Simulation summary

| Compound | Symmetry | Theory | Result |
|---|---|---|---|
| FrBiS₂O₈ | #148 | HSE06 hybrid DFT | theoretical minimum direct band gap 5.94 eV; theoretical electronic band gap Eg with SOC included 4.62 eV; theoretical smallest same-k valence-to-conduction gap with SOC 4.62 eV |
| Cu3OF5 | Pc | HSE06 hybrid DFT | theoretical minimum direct band gap 2.15 eV |
| Ca₂Fe₂O₅ (dicalcium ferrite) | #46 | r2SCAN+U | theoretical minimum direct band gap 2.29 eV |
| Pb₂B₂O₅ | #1 | r2SCAN meta-GGA | theoretical minimum direct band gap 3.25 eV; theoretical electronic band gap Eg with SOC included 2.96 eV |
| MgMnGe2O6 | C2/c | HSE06 hybrid DFT | theoretical minimum direct band gap 3.12 eV |
| CuScSb2S5 | Cmc21 | r2SCAN+rVV10 | theoretical minimum direct band gap 0.97 eV; theoretical electronic band gap Eg with SOC included 0.95 eV |
| MgHBr | #61 | HSE06 hybrid DFT | theoretical minimum direct band gap 5.39 eV; theoretical electronic band gap Eg with SOC included 5.17 eV |
| benitoite-type CaKP₃O₉ | - | HSE06 hybrid DFT | theoretical minimum direct band gap 7.20 eV; theoretical electronic band gap Eg with SOC included 7.04 eV |
| CdBiSe₂I | #12 | HSE06 hybrid DFT | theoretical minimum direct band gap 2.07 eV; theoretical electronic band gap Eg with SOC included 1.59 eV; theoretical smallest same-k valence-to-conduction gap with SOC 1.65 eV |
| NiIrS4 | P21/c | HSE06 hybrid DFT | theoretical minimum direct band gap 0.92 eV |
| SnBiTlTe₃ | #11 | r2SCAN+rVV10 | theoretical minimum direct band gap 0.63 eV; theoretical electronic band gap Eg with SOC included 0.06 eV |
| RuFrS₂ | #71 | HSE06 hybrid DFT | theoretical minimum direct band gap 1.19 eV |
| Rb2KInH6 | Fm-3m | HSE06 hybrid DFT | theoretical minimum direct band gap 3.26 eV; theoretical electronic band gap Eg with SOC included 2.93 eV |
| In2SiSe3 | P-1 | HSE06 hybrid DFT | theoretical minimum direct band gap 0.95 eV; theoretical electronic band gap Eg with SOC included 0.87 eV |
| Co3(C2O4)(SeO3)2 | C2/m | HSE06 hybrid DFT | theoretical minimum direct band gap 3.70 eV |
| Bi₂Mg₂Sr | #139 | HSE06 hybrid DFT | theoretical minimum direct band gap 0.59 eV; theoretical electronic band gap Eg with SOC included 0.16 eV; theoretical smallest same-k valence-to-conduction gap with SOC 0.24 eV |